Relaxed structures from a DFT study of an O vacancy holding one H in amorphous In-Ti oxide (In:Ti = 5:1)

They can include metastable forms and reference structures, such as a clean host or a free molecule. Learned potentials proposed many of the starting structures, and made any amorphous part.

A periodic cell (HIn50O94Ti10, charge -1), relaxed in HSE06:
155
Lattice="12.6806 0 0 0 12.6806 0 0 0 12.6806" pbc="T T T"
O 9.775 2.196 0.211
In 0.028 3.092 0.218
O 9.019 9.329 0.23
O 3.254 0.293 0.365
In 4.87 11.244 0.379
In 5.229 1.624 0.533
O 2.113 3.006 0.593
In 11.043 8.551 0.632
O 8.339 12.43 0.794
Ti 3.728 8.01 0.868
Ti 12.104 12.125 0.88
O 12.607 1.269 1.229
O 7.21 2.336 1.229
O 0.084 6.976 1.16
In 7.448 4.435 1.274
O 5.395 5.03 1.292
O 2.894 6.36 1.318
Ti 8.778 1.39 1.444
In 10.975 5.768 1.505
O 4.632 9.502 1.545
O 1.048 11.797 1.676
O 5.583 12.623 1.738
O 7.281 7.362 1.755
O 11.611 10.274 1.768
In 2.093 1.147 1.919
O 11.959 3.927 1.923
O 10.629 0.05 2.06
O 9.299 4.753 2.084
O 4.159 2.332 2.245
In 3.622 4.41 2.202
O 10.389 7.591 2.446
O 2.317 8.754 2.425
In 1.368 6.935 2.937
In 0.807 10.177 2.945
O 8.089 10.403 2.89
In 8.561 8.354 3.015
O 1.785 4.766 3.1
In 11.5 1.652 3.204
O 9.327 1.968 3.198
In 10.194 10.978 3.178
In 6.19 6.432 3.298
O 0.885 2.288 3.486
O 7.034 4.526 3.467
O 4.374 7.264 3.541
In 5.038 0.738 3.557
Ti 0.125 4.204 3.609
O 12.226 5.921 3.728
In 3.958 9.355 3.666
O 2.959 0.679 3.947
O 5.131 11.032 3.959
O 7.133 0.241 4.084
In 9.16 4.263 4.118
Ti 6.905 11.148 4.089
O 12.235 11.55 4.078
O 0.189 8.614 4.195
O 4.021 4.188 4.433
O 11.169 3.528 4.466
O 7.259 7.853 4.548
O 9.926 9.23 4.452
In 11.118 7.501 4.604
O 2.25 10.496 4.575
In 2.579 2.734 4.828
O 9.667 11.896 4.996
In 8.745 1.111 5.106
O 9.454 6.101 5.127
O 1.964 6.873 5.061
In 6.011 3.744 5.192
O 11.413 1.157 5.412
O 5.339 1.741 5.423
O 8.102 3.091 5.611
O 0.847 3.909 5.633
O 5.96 5.884 5.568
In 3.994 6.569 5.62
Ti 11.729 12.022 5.664
In 2.545 12.242 5.7
In 1.633 8.847 5.761
O 7.064 10.536 5.801
O 3.89 8.772 5.852
In 9.14 10.109 6.207
Ti 7.395 7.121 6.273
O 2.603 1.558 6.538
In 11.868 2.865 6.473
In 0.96 5.759 6.566
O 11.822 6.938 6.563
O 11.159 10.607 6.699
O 0.689 11.997 6.666
O 4.244 11.744 6.84
In 5.324 9.924 6.935
O 8.935 8.104 6.989
H 5.344 3.953 7.067
O 9.038 0.925 7.151
In 10.023 5.972 7.204
In 5.241 0.823 7.281
O 2.942 5.815 7.292
O 6.177 7.955 7.298
O 10.43 3.931 7.509
O 7.903 5.758 7.478
O 0.968 8.855 7.691
In 8.689 2.811 7.916
In 12.664 10.633 8.146
O 8.734 10.539 8.21
In 2.353 2.251 8.43
O 0.084 2.449 8.363
In 6.523 4.456 8.367
O 0.143 5.549 8.504
O 6.642 0.339 8.797
O 4.461 2.042 8.754
In 12.345 7.552 8.913
In 9.248 12.407 8.859
In 9.252 8.755 9.04
O 5.763 9.949 8.991
O 10.241 6.868 9.195
In 2.926 6.043 9.346
O 3.81 7.956 9.342
O 11.428 11.979 9.309
In 5.861 7.867 9.41
O 2.278 3.974 9.498
O 11.327 9.365 9.514
O 9.861 1.601 9.604
O 5.548 5.741 9.665
In 12.198 4.146 9.816
In 12.36 0.989 9.898
O 1.133 10.678 9.997
O 1.804 1.168 10.154
In 5.988 1.897 10.198
O 1.293 7.355 10.238
In 6.291 11.428 10.253
O 7.803 7.901 10.426
In 2.572 9.171 10.402
O 10.058 4.323 10.503
O 8.406 11.638 10.644
O 7.774 2.657 10.95
In 9.118 6.127 10.958
Ti 11.978 10.611 10.958
O 11.801 2.491 11.133
Ti 9.521 2.641 11.072
O 3.751 10.798 11.226
In 2.789 3.507 11.413
O 3.256 5.568 11.421
In 2.292 12.248 11.353
O 5.611 0.314 11.508
O 0.467 4.744 11.649
O 4.876 3.125 11.674
In 5.347 5.459 11.839
O 0.19 12.231 11.798
O 12.425 9.303 11.962
O 7.468 5.48 12.1
In 1.386 6.554 12.249
O 6.679 10.388 12.171
O 10.639 11.336 12.152
O 5.183 7.571 12.318
Ti 8.736 11.117 12.344
O 10.43 6.738 12.391
O 2.521 8.465 12.372
In 7.112 8.352 12.609

A periodic cell (HIn50O94Ti10, charge +1), relaxed in r2SCAN:
155
Lattice="12.6806 0 0 0 12.6806 0 0 0 12.6806" pbc="T T T"
O 9.048 9.35 0.12
In 0.104 3.128 0.185
O 3.288 0.225 0.359
In 5.267 1.616 0.483
In 4.83 11.223 0.489
O 2.208 3.051 0.572
In 11.04 8.574 0.639
Ti 3.755 8.022 0.823
Ti 12.082 12.144 0.799
O 8.251 12.432 0.784
O 12.643 1.3 1.199
In 7.499 4.413 1.21
O 5.399 5.051 1.248
O 0.119 6.973 1.201
O 7.186 2.336 1.257
O 2.952 6.397 1.339
Ti 8.772 1.359 1.389
In 11.008 5.773 1.501
O 4.689 9.456 1.596
O 1.051 11.798 1.615
O 7.319 7.382 1.707
O 5.684 12.607 1.732
O 11.571 10.3 1.834
O 10.557 0.064 1.858
In 2.137 1.112 1.948
O 12.026 3.947 1.905
In 3.551 4.311 2.041
O 9.373 4.653 2.018
O 4.181 2.262 2.156
O 2.305 8.78 2.432
O 10.376 7.564 2.457
In 0.784 10.24 2.929
O 8.059 10.319 2.906
In 6.01 6.378 2.969
In 1.419 6.948 2.995
In 11.59 1.521 3.124
O 1.8 4.807 3.082
O 9.366 1.891 3.172
In 8.508 8.215 3.172
In 10.118 11.02 3.152
O 7.102 4.64 3.392
In 5.077 0.726 3.518
O 0.968 2.295 3.491
Ti 0.208 4.14 3.617
O 4.43 7.357 3.718
In 3.924 9.438 3.665
O 12.279 5.879 3.836
O 3.016 0.672 3.946
O 5.146 11.079 3.968
O 12.142 12.139 3.991
In 9.261 4.255 4.059
Ti 6.934 11.159 4.118
O 4.092 4.18 4.163
O 0.162 8.704 4.224
O 7.122 0.269 4.303
O 11.216 3.28 4.469
O 9.889 9.155 4.47
O 2.213 10.574 4.522
O 7.184 7.36 4.615
In 11.173 7.481 4.621
In 2.764 2.735 4.924
In 6.029 3.721 4.916
O 9.614 11.854 5
O 9.602 6.044 5.14
O 2.05 6.98 5.128
In 8.888 1.157 5.169
O 5.211 1.85 5.338
O 8.111 3.178 5.527
O 0.874 3.903 5.692
Ti 11.748 12.082 5.748
In 2.715 12.226 5.727
In 4.162 6.888 5.77
In 1.588 8.962 5.787
O 7.101 10.376 5.766
O 3.847 9.01 5.906
O 5.75 5.443 6.137
O 11.008 1.048 6.174
In 9.192 10.034 6.214
Ti 7.356 6.854 6.391
O 2.326 1.446 6.51
In 11.819 2.909 6.524
In 1.079 5.781 6.535
O 11.29 10.465 6.522
O 0.765 11.893 6.59
O 11.899 6.936 6.682
H 3.669 3.471 6.782
O 4.531 11.933 6.807
In 5.972 0.833 7.013
In 5.388 9.982 6.981
O 8.769 8.007 7.099
O 8.197 1.113 7.179
In 10.042 6.002 7.241
O 5.986 7.79 7.186
O 3.126 5.949 7.373
O 7.988 5.441 7.532
O 10.392 3.943 7.641
In 8.26 3.309 7.758
O 1.059 8.86 7.767
In 4.789 4.537 7.909
O 6.028 2.813 8.086
In 0.022 10.624 8.124
O 8.885 10.621 8.153
In 2.185 2.358 8.27
O 0.091 2.594 8.448
O 0.574 5.575 8.609
In 8.841 12.559 8.829
O 6.523 0.191 8.937
In 12.354 7.574 8.895
O 5.967 9.841 8.974
In 9.233 8.835 9.119
O 10.298 6.897 9.209
O 3.082 3.894 9.263
O 3.761 8.025 9.34
O 11.586 11.929 9.258
In 2.695 6.197 9.433
In 5.824 7.774 9.364
O 11.34 9.379 9.547
O 5.429 5.714 9.561
O 10.076 1.346 9.651
In 12.122 4.252 9.765
In 12.294 1.011 9.906
O 8.03 2.915 9.963
O 1.234 10.791 10.029
In 6.153 2.034 10.106
O 1.959 1.44 10.208
O 1.198 7.493 10.361
O 7.801 7.871 10.429
In 2.587 9.266 10.408
In 6.049 11.365 10.36
O 10.172 4.41 10.519
O 8.309 11.536 10.602
Ti 9.653 2.651 10.863
Ti 11.978 10.683 10.917
In 9.118 6.153 10.951
O 11.766 2.553 11.139
O 3.913 10.914 11.135
In 2.813 3.45 11.296
In 2.32 12.33 11.29
O 3.195 5.574 11.418
O 5.718 0.516 11.452
O 0.666 4.668 11.486
O 4.976 3.186 11.564
In 5.348 5.435 11.717
O 0.194 12.38 11.731
O 7.48 5.354 12.014
O 12.455 9.458 12.056
O 10.64 11.423 12.102
O 6.617 10.419 12.233
In 1.4 6.568 12.293
O 5.204 7.553 12.268
Ti 8.734 11.139 12.293
O 10.486 6.747 12.37
O 2.546 8.564 12.372
O 9.517 2.208 12.636
In 7.119 8.4 12.579

A periodic cell (HIn50O94Ti10, charge +1), relaxed in HSE06:
155
Lattice="12.6806 0 0 0 12.6806 0 0 0 12.6806" pbc="T T T"
O 9.034 9.372 0.093
In 0.118 3.113 0.188
O 3.258 0.197 0.36
In 5.275 1.611 0.476
O 2.213 3.034 0.546
In 4.809 11.217 0.491
In 11.006 8.585 0.638
Ti 3.756 8.008 0.827
Ti 12.087 12.131 0.814
O 8.258 12.436 0.773
O 12.648 1.293 1.206
O 7.199 2.325 1.246
In 7.497 4.393 1.218
O 0.124 6.952 1.195
O 5.41 5.054 1.26
O 2.967 6.392 1.349
Ti 8.781 1.351 1.368
In 11 5.783 1.503
O 4.645 9.458 1.588
O 7.314 7.448 1.729
O 1.025 11.795 1.661
O 5.649 12.61 1.72
O 10.567 0.049 1.844
O 11.571 10.295 1.849
In 2.141 1.102 1.942
O 12.036 3.967 1.883
O 9.363 4.67 2.032
O 4.18 2.257 2.132
In 3.568 4.305 2.055
O 10.377 7.574 2.457
O 2.302 8.755 2.46
In 0.792 10.21 2.932
O 8.089 10.319 2.934
In 6.039 6.396 2.964
In 1.423 6.921 2.986
In 11.589 1.506 3.122
O 9.373 1.863 3.148
O 1.799 4.787 3.067
In 8.527 8.224 3.199
In 10.136 11.027 3.172
O 7.088 4.646 3.397
In 5.082 0.727 3.512
O 0.971 2.302 3.482
Ti 0.2 4.141 3.591
O 4.467 7.358 3.738
In 3.926 9.424 3.671
O 12.294 5.877 3.821
O 3.027 0.675 3.944
O 5.17 11.043 3.943
O 12.116 12.179 4.012
In 9.262 4.263 4.064
Ti 6.942 11.145 4.119
O 4.075 4.133 4.166
O 0.164 8.707 4.243
O 7.129 0.242 4.253
O 11.225 3.275 4.434
O 9.908 9.152 4.498
O 2.216 10.568 4.535
O 7.219 7.345 4.629
In 11.191 7.474 4.623
In 2.723 2.728 4.902
In 6.015 3.736 4.92
O 9.615 11.865 5.008
In 8.857 1.151 5.147
O 9.647 6.033 5.132
O 2.052 6.967 5.132
O 5.272 1.843 5.322
O 8.113 3.172 5.501
O 0.853 3.91 5.688
In 2.703 12.236 5.724
In 4.156 6.887 5.777
In 1.601 8.947 5.78
O 7.108 10.391 5.774
Ti 11.738 12.116 5.762
O 3.855 9.001 5.912
O 5.731 5.452 6.141
O 11.002 1.068 6.178
In 9.198 10.047 6.227
Ti 7.354 6.867 6.402
O 2.38 1.466 6.516
In 11.799 2.926 6.512
In 1.079 5.774 6.544
O 11.28 10.521 6.543
O 0.757 11.933 6.593
O 11.906 6.919 6.683
H 3.693 3.478 6.804
O 4.531 11.94 6.779
In 5.95 0.85 7.027
In 5.389 9.998 6.973
O 8.769 8.008 7.099
O 8.174 1.111 7.162
In 10.044 6.004 7.235
O 5.999 7.8 7.191
O 3.114 5.961 7.389
O 7.987 5.445 7.492
O 10.353 3.942 7.588
In 8.253 3.311 7.728
O 1.037 8.873 7.741
In 4.781 4.539 7.921
O 6.034 2.825 8.1
In 0.034 10.638 8.118
O 8.895 10.618 8.171
In 2.159 2.353 8.276
O 0.073 2.617 8.444
O 0.562 5.583 8.616
In 8.794 12.564 8.825
O 6.511 0.198 8.938
In 12.359 7.583 8.891
O 5.924 9.859 8.971
In 9.245 8.822 9.114
O 10.301 6.896 9.204
O 3.058 3.874 9.28
O 11.642 11.926 9.287
In 2.696 6.209 9.439
In 5.824 7.786 9.35
O 3.767 8.023 9.375
O 11.346 9.379 9.538
O 5.428 5.726 9.561
O 10.07 1.315 9.662
In 12.149 4.258 9.792
In 12.306 1.017 9.908
O 8.052 2.906 9.939
O 1.235 10.755 10.049
In 6.173 2.052 10.109
O 1.911 1.376 10.162
O 1.199 7.487 10.359
O 7.802 7.866 10.42
In 2.597 9.259 10.433
In 6.034 11.376 10.364
O 10.184 4.401 10.499
O 8.288 11.564 10.613
Ti 9.667 2.638 10.841
Ti 11.991 10.674 10.919
In 9.122 6.141 10.955
O 11.773 2.548 11.142
O 3.903 10.918 11.143
In 2.837 3.488 11.31
In 2.31 12.319 11.285
O 5.688 0.543 11.429
O 3.205 5.591 11.416
O 0.677 4.662 11.501
O 4.989 3.204 11.563
In 5.365 5.448 11.721
O 0.2 12.343 11.764
O 7.489 5.34 12.026
O 12.416 9.442 12.053
O 10.638 11.416 12.092
O 6.59 10.429 12.227
In 1.396 6.568 12.292
O 5.214 7.545 12.305
Ti 8.752 11.158 12.278
O 10.457 6.751 12.388
O 2.55 8.539 12.382
O 9.497 2.194 12.602
In 7.112 8.43 12.586

A periodic cell (HIn50O94Ti10, charge +1), relaxed in r2SCAN:
155
Lattice="12.6806 0 0 0 12.6806 0 0 0 12.6806" pbc="T T T"
O 9.029 9.357 0.148
O 9.325 2.432 0.222
In 0.087 3.206 0.239
O 3.214 0.285 0.322
In 5.125 1.587 0.428
In 4.761 11.167 0.397
O 2.175 3.096 0.563
In 11.017 8.579 0.662
Ti 3.713 8.005 0.839
O 8.274 12.481 0.757
Ti 12.038 12.175 0.884
O 12.548 1.34 1.222
In 7.478 4.34 1.25
O 0.097 6.933 1.205
O 5.363 5.016 1.295
O 2.91 6.357 1.304
O 6.999 2.293 1.385
In 10.943 5.79 1.525
Ti 8.596 1.378 1.562
O 4.686 9.435 1.589
O 1.022 11.82 1.648
O 5.565 12.571 1.627
O 7.297 7.405 1.746
O 11.57 10.286 1.802
In 2.048 1.119 1.929
O 11.941 3.964 1.971
O 10.554 0.071 2.068
In 3.502 4.308 2.087
O 9.264 4.814 2.137
O 4.076 2.246 2.172
O 2.325 8.751 2.428
O 10.392 7.587 2.515
In 0.806 10.194 2.934
O 8.089 10.244 2.867
In 6.004 6.356 2.968
In 1.405 6.931 3.017
O 1.757 4.793 3.131
In 11.438 1.661 3.225
In 8.505 8.154 3.245
In 10.143 10.954 3.208
O 9.275 2.019 3.277
In 5.03 0.685 3.441
O 0.87 2.301 3.486
O 7.023 4.592 3.458
Ti 0.118 4.162 3.69
O 4.367 7.279 3.677
In 3.946 9.405 3.684
O 7.247 0.232 3.856
O 12.322 5.92 3.929
O 5.122 11.102 3.933
O 2.931 0.652 3.96
Ti 6.935 11.146 3.989
O 12.218 11.558 4.037
In 9.144 4.3 4.153
O 0.231 8.619 4.22
O 4.003 4.148 4.307
O 9.88 9.157 4.526
O 11.123 3.563 4.565
O 2.254 10.53 4.585
O 7.115 7.336 4.652
In 11.184 7.509 4.662
In 2.614 2.671 4.833
In 5.974 3.654 4.976
O 9.661 11.885 5.071
O 5.248 1.744 5.239
O 9.527 6.131 5.203
O 2.045 6.912 5.211
In 8.715 1.101 5.276
O 11.401 1.132 5.383
O 8.034 3.146 5.652
In 4.143 6.754 5.735
O 7.089 10.368 5.663
Ti 11.793 11.995 5.66
O 0.836 3.766 5.773
In 1.623 8.913 5.824
In 2.705 12.238 5.765
O 3.903 8.892 5.885
O 5.746 5.378 6.212
In 9.161 10.074 6.236
H 7.377 0.231 6.38
Ti 7.371 6.846 6.434
In 1.015 5.683 6.527
O 2.804 1.575 6.631
In 11.597 2.802 6.574
O 11.29 10.475 6.602
O 11.92 6.985 6.718
O 0.774 12.068 6.654
In 5.425 9.921 6.938
O 4.434 11.821 6.908
In 5.781 0.763 7.039
O 8.745 8.039 7.148
In 10.04 6.12 7.292
O 6.015 7.755 7.258
O 9.406 1.479 7.379
O 3.187 5.726 7.359
O 8.015 5.434 7.577
In 8.409 3.334 7.843
O 10.563 4.136 7.805
O 1.069 8.952 7.801
O 5.938 2.766 8.045
In 4.921 4.596 8.064
O 8.816 10.667 8.143
In 0.014 10.731 8.152
In 2.001 2.264 8.322
O 12.616 2.473 8.487
O 0.592 5.566 8.61
In 9.099 12.592 8.849
O 6.798 0.293 8.899
In 12.347 7.639 8.883
O 5.916 9.873 8.971
O 3.148 3.764 9.164
In 9.201 8.926 9.181
O 11.467 12.032 9.232
O 10.295 6.982 9.262
O 3.722 7.978 9.307
In 2.624 6.162 9.385
In 5.798 7.817 9.429
O 11.324 9.452 9.555
In 11.997 4.278 9.72
O 5.551 5.743 9.665
O 8.016 3.01 9.981
O 1.168 10.809 10.04
In 12.154 1.031 10.13
In 6.186 2.046 10.086
O 9.929 1.209 10.251
O 1.85 1.48 10.292
O 1.171 7.505 10.347
In 6.212 11.418 10.289
In 2.556 9.256 10.377
O 7.776 7.913 10.474
O 10.105 4.466 10.598
O 8.418 11.373 10.575
In 9.053 6.199 10.988
Ti 11.964 10.67 10.959
Ti 9.551 2.736 11.102
O 3.822 10.895 11.123
O 11.662 2.663 11.25
In 2.778 3.437 11.25
O 3.182 5.546 11.345
In 2.268 12.33 11.282
O 5.639 0.499 11.353
O 0.649 4.671 11.425
O 4.947 3.171 11.563
In 5.328 5.425 11.781
O 0.162 12.377 11.777
O 12.437 9.418 12.038
O 7.459 5.309 12.076
O 6.589 10.441 12.197
O 10.652 11.428 12.187
In 1.374 6.548 12.275
O 5.186 7.544 12.294
Ti 8.76 11.136 12.315
O 10.426 6.774 12.414
O 2.533 8.54 12.355
In 7.079 8.445 12.639

A periodic cell (HIn50O94Ti10, charge +1), relaxed in HSE06:
155
Lattice="12.6806 0 0 0 12.6806 0 0 0 12.6806" pbc="T T T"
O 9.348 2.372 0.142
O 9.014 9.391 0.117
In 0.099 3.185 0.216
O 3.199 0.264 0.336
In 5.127 1.594 0.428
In 4.755 11.174 0.426
O 2.182 3.091 0.537
In 10.984 8.6 0.657
Ti 3.71 8.005 0.844
O 8.305 12.468 0.824
Ti 12.056 12.176 0.899
O 12.572 1.339 1.219
In 7.467 4.35 1.249
O 0.093 6.93 1.19
O 7.035 2.302 1.344
O 5.372 5.034 1.302
O 2.924 6.365 1.311
Ti 8.623 1.4 1.528
In 10.927 5.809 1.515
O 4.644 9.444 1.59
O 5.547 12.593 1.633
O 1 11.821 1.691
O 7.297 7.46 1.772
O 11.56 10.282 1.816
In 2.05 1.123 1.921
O 11.978 4.017 1.911
O 10.614 0.064 2.096
In 3.519 4.312 2.088
O 9.273 4.775 2.114
O 4.076 2.253 2.155
O 2.316 8.739 2.447
O 10.377 7.596 2.512
O 8.107 10.256 2.921
In 6.026 6.377 2.97
In 1.393 6.93 3.002
In 0.79 10.183 2.951
O 1.765 4.798 3.103
In 10.156 10.96 3.236
In 11.447 1.631 3.272
O 9.268 1.981 3.253
In 8.514 8.176 3.275
In 5.022 0.689 3.447
O 0.87 2.315 3.478
O 7.024 4.608 3.454
Ti 0.126 4.179 3.614
O 4.416 7.298 3.714
In 3.936 9.397 3.69
O 7.202 0.211 3.897
O 12.323 5.915 3.903
O 5.134 11.07 3.918
O 2.932 0.658 3.954
Ti 6.928 11.135 4.023
In 9.156 4.286 4.134
O 12.204 11.522 4.089
O 0.231 8.606 4.231
O 3.998 4.13 4.286
O 11.147 3.527 4.489
O 9.893 9.156 4.564
O 2.254 10.52 4.585
O 7.159 7.314 4.676
In 11.19 7.497 4.66
In 2.608 2.677 4.819
In 5.966 3.677 4.968
O 9.659 11.905 5.085
O 5.245 1.772 5.23
O 9.58 6.092 5.184
O 2.061 6.916 5.211
In 8.65 1.088 5.274
O 11.457 1.137 5.437
O 8.032 3.145 5.618
O 0.849 3.815 5.742
O 7.085 10.365 5.691
Ti 11.785 11.994 5.694
In 4.149 6.778 5.758
In 1.629 8.909 5.816
In 2.679 12.242 5.752
O 3.905 8.902 5.905
O 5.725 5.378 6.223
In 9.158 10.091 6.263
H 7.296 0.182 6.372
Ti 7.377 6.849 6.45
In 11.701 2.858 6.516
In 1.032 5.705 6.532
O 2.742 1.582 6.608
O 11.925 6.963 6.711
O 11.259 10.521 6.658
O 0.776 12.025 6.657
O 4.406 11.838 6.882
In 5.742 0.782 7.034
In 5.408 9.949 6.95
O 8.757 8.02 7.14
In 10.057 6.091 7.271
O 6.033 7.761 7.262
O 9.256 1.414 7.363
O 3.19 5.749 7.383
O 8.031 5.418 7.543
O 10.56 4.091 7.732
In 8.441 3.323 7.809
O 1.047 8.932 7.774
O 5.862 2.759 8.062
In 4.913 4.61 8.081
O 8.821 10.639 8.195
In 0.034 10.708 8.169
In 2.028 2.252 8.337
O 12.649 2.496 8.471
O 0.588 5.57 8.607
O 6.717 0.282 8.902
In 12.353 7.63 8.888
In 8.969 12.601 8.852
O 5.875 9.89 8.979
O 3.135 3.765 9.177
O 10.31 6.947 9.242
In 9.238 8.871 9.161
O 3.731 7.979 9.345
O 11.549 11.991 9.294
In 2.621 6.18 9.397
In 5.806 7.83 9.415
O 11.332 9.427 9.564
In 12.027 4.266 9.72
O 5.555 5.761 9.667
O 8.022 2.978 9.947
In 12.186 1.027 10.105
O 9.972 1.237 10.132
In 6.174 2.057 10.081
O 1.191 10.774 10.064
O 1.853 1.441 10.273
In 6.157 11.426 10.318
O 1.175 7.498 10.35
In 2.574 9.251 10.41
O 7.79 7.903 10.458
O 10.114 4.448 10.554
O 8.353 11.509 10.629
Ti 9.573 2.712 11.039
In 9.058 6.177 10.985
Ti 11.967 10.682 10.963
O 3.83 10.903 11.149
O 11.681 2.648 11.226
In 2.796 3.461 11.254
O 3.188 5.559 11.344
In 2.267 12.318 11.293
O 5.622 0.532 11.356
O 0.658 4.666 11.421
O 4.951 3.19 11.566
In 5.335 5.444 11.782
O 0.173 12.356 11.798
O 12.399 9.425 12.04
O 7.461 5.312 12.078
O 6.568 10.448 12.209
O 10.646 11.444 12.183
In 1.371 6.543 12.277
O 5.197 7.545 12.333
Ti 8.766 11.176 12.322
O 10.39 6.787 12.422
O 2.534 8.524 12.366
In 7.081 8.465 12.645

A periodic cell (HIn50O94Ti10, charge +1), relaxed in r2SCAN:
155
Lattice="12.6806 0 0 0 12.6806 0 0 0 12.6806" pbc="T T T"
O 9.677 2.308 0.047
O 9.047 9.4 0.193
O 3.307 0.236 0.349
In 0.104 3.172 0.311
In 4.91 11.24 0.385
In 5.317 1.596 0.546
O 2.197 3.083 0.62
In 11.043 8.575 0.641
Ti 3.734 8.062 0.795
Ti 12.13 12.146 0.831
O 8.346 12.476 0.753
O 7.234 2.361 1.231
In 7.55 4.448 1.222
O 12.675 1.305 1.281
O 5.41 5.028 1.303
In 11.026 5.755 1.34
O 2.98 6.422 1.34
O 0.112 7.037 1.279
Ti 8.84 1.428 1.386
O 7.317 7.358 1.633
O 4.696 9.482 1.562
O 1.078 11.757 1.603
O 11.599 10.272 1.774
O 5.673 12.574 1.76
In 2.138 1.095 1.912
O 10.628 0.07 1.96
O 12 3.993 2.032
In 3.544 4.337 2.088
O 9.398 4.73 2.062
O 4.175 2.263 2.21
O 2.362 8.748 2.417
O 10.404 7.483 2.501
O 8.046 10.354 2.836
In 0.8 10.163 2.923
In 6.022 6.419 2.96
In 1.438 6.942 3.046
In 8.533 8.286 3.005
O 1.793 4.83 3.132
In 10.125 10.998 3.095
In 11.535 1.58 3.244
O 9.395 1.969 3.161
O 7.116 4.676 3.384
In 5.029 0.687 3.554
O 0.907 2.31 3.556
Ti 0.162 4.13 3.686
In 3.965 9.366 3.686
O 4.408 7.254 3.8
O 2.936 0.677 3.952
O 5.093 11.081 3.989
Ti 6.898 11.173 4.039
O 12.25 11.681 3.975
O 7.147 0.27 4.128
In 9.221 4.301 4.112
O 12.425 5.897 4.225
O 0.272 8.561 4.206
O 4.081 4.159 4.285
O 9.879 9.211 4.403
O 7.212 7.555 4.498
O 2.217 10.493 4.539
O 11.186 3.546 4.551
In 11.113 7.538 4.607
In 2.679 2.726 4.88
In 6.067 3.665 4.868
O 9.661 11.859 4.962
In 8.822 1.096 5.133
O 5.236 1.812 5.373
O 9.348 6.049 5.366
O 2.14 6.854 5.408
O 11.241 1.145 5.464
O 8.066 3.059 5.464
Ti 11.751 12.012 5.618
O 7.091 10.445 5.709
In 2.553 12.2 5.679
O 0.921 3.765 5.801
In 1.68 8.876 5.824
In 4.254 6.724 5.901
O 3.886 8.895 5.888
O 6.099 5.432 6.061
Ti 7.534 6.989 6.204
In 9.164 10.108 6.178
In 0.669 5.769 6.319
O 2.793 1.523 6.636
In 11.745 2.838 6.577
O 11.723 7.201 6.628
O 11.266 10.506 6.563
O 0.693 12.084 6.628
In 5.39 9.956 6.915
O 4.214 11.731 6.856
O 8.783 8.139 6.995
O 6.041 7.779 7.089
In 4.965 0.951 7.253
O 8.823 0.989 7.254
In 10.172 5.898 7.394
O 10.137 3.815 7.464
O 3.624 5.4 7.474
In 8.213 2.921 7.731
O 1.095 8.926 7.785
In 5.482 4.433 7.975
O 8.073 5.998 8.045
In 0.028 10.68 8.108
O 8.879 10.602 8.164
H 7.7 5.139 8.287
O 12.519 5.49 8.274
O 0.071 2.387 8.372
In 2.21 2.457 8.366
O 4.456 2.589 8.653
O 6.237 0.36 8.778
In 12.385 7.601 8.871
O 6.013 9.856 8.9
In 9.378 12.454 8.871
In 9.256 8.818 9.061
O 3.853 7.984 9.206
O 11.549 11.993 9.248
O 10.321 6.997 9.254
In 5.944 7.77 9.253
In 3.024 6.05 9.414
O 11.396 9.43 9.507
O 1.952 4.112 9.59
O 5.457 5.722 9.673
O 10.195 1.458 9.782
In 12.393 4.29 9.945
In 12.377 1.032 9.999
O 1.235 10.753 10.008
In 5.971 1.958 10.151
O 7.9 2.75 10.18
O 1.326 7.265 10.171
In 6.16 11.424 10.214
O 2.036 1.402 10.266
In 2.628 9.198 10.271
O 10.188 4.398 10.41
O 7.811 7.906 10.431
O 8.345 11.7 10.56
Ti 9.595 2.723 10.892
In 9.111 6.138 10.879
Ti 12.032 10.627 10.929
O 3.926 10.846 11.078
O 11.981 2.621 11.193
In 2.863 3.319 11.336
In 2.375 12.266 11.281
O 5.702 0.397 11.519
O 3.23 5.456 11.479
O 4.953 3.136 11.668
O 0.243 12.339 11.748
In 5.356 5.442 11.826
O 0.183 4.997 11.904
O 7.497 5.335 12.006
O 12.475 9.331 11.983
O 6.693 10.436 12.131
O 10.678 11.389 12.088
In 1.41 6.619 12.297
O 5.196 7.561 12.304
O 2.526 8.53 12.268
Ti 8.744 11.179 12.261
O 10.354 6.823 12.372
In 7.138 8.413 12.519
